Formula  Symmetry  System  Method  Lowest zone-center optical phonon frequency (negative if imaginary) [1/cm]
trigonal Si$_3$Ge$_2$Sn  P3m1, no. 156  biaxially strained by -0.5% in the (0001) plane  PET-MAD-S 1.6 (machine-learned potential)  57.08